Simulation summary

formula  space group  theory  remark  formation enthalpy [eV atom⁻¹]
PbHgZnSe3  P3m1  AM05  -  -0.37
PbSn4O9  C2  r2SCAN+rVV10  -  -1.65
MgPdGa  P21/c  GAM  doubtful: it includes the strain energy of another functional's geometry  -0.33
Mg4P2ClI  R-3m  vdW-DF3-opt2  doubtful: it includes the strain energy of another functional's geometry  -1.02